Simulation summary

| crystal | case | functional | remark | binding-energy shift of the As 3d photoemission peak from its position in the defect-free material [eV] |
|---|---|---|---|---|
| CuAu-type InGaAs2 | Sn-vacancy pair (Sn(In)–V(Ga)), In and Ga in alternate (001) planes (the real alloy is mostly random), charge -2, atom: As with 1 Ga at 2.47 Å, 1 Sn at 2.59 Å and 1 In at 2.62 Å, 2.3 Å from the defect | HSE06 ΔSCF on r2SCAN geometries | such values missed their lab check; one k-point can split like atoms by about 0.3 eV | -0.61 |